| Formula | Case | Theory | Strain energy per atom [meV/atom] | Uniaxial tensile stress (negative in compression) [GPa] |
|---|---|---|---|---|
| pyrite-type CdS2 | uniaxial strain ∥ [111]: +1% | DFT-PBEsol | 0.415 | 0.695 |